Within r2SCAN+rVV10, HgRbCl₂F in P2₁/m is found to have a formation energy relative to the convex hull of 15 meV per atom, a cohesive energy of 2.73 eV per atom, a calculated density of 5.05 g/cc and an energy of formation including the spin-orbit interaction of -1.710 eV per atom. Within r²SCAN, Np₂AsH₂Se in P3̄m1 is found to have an arsenic 4p band centre (filled states only, Fermi level at zero) of -1.93 eV, a per-atom electron population of the occupied H(1s) states of 1.0, a hydrogen 1s band centre (filled states only, Fermi level at zero) of -3.64 eV, a per-atom electron population of the occupied Se(4p) states of 4.3 and a selenium 4p band centre (filled states only, Fermi level at zero) of -3.09 eV.